Computed values

At the ωB97M(2) with measured sublimation enthalpies and rev-vdW-DF2's formation energy of the solid level, the reaction 5 MoOCl4(g) + 26 SiH2I2(g) → Mo5Si3(s) + 5 SiCl4(g) + 13 SiI4(g) + 5 SiO(g) + 26 H2(g) (remark: the same calculation in ωB97M-V missed its lab check) shows a ΔH_298K for the reaction of -14.93 eV.
At the LAK on r²SCAN geometries level, an O atom (bonded to 3 Ga; 3.02 Å from the defect) at interstitial H (charge -1; as H on metal; nearest metals Ga at 1.6 Å, Ga at 2.6 Å, Ga at 2.7 Å, Ga at 2.8 Å and Zn at 2.9 Å) in amorphous Ga-Zn mixed oxide with a molar Ga-to-Zn ratio of 5:1 (remark: such values missed their lab check; a learned potential made the glass; usually not the lowest form at this charge) shows a C_Q(¹⁷O) of 5.17 MHz.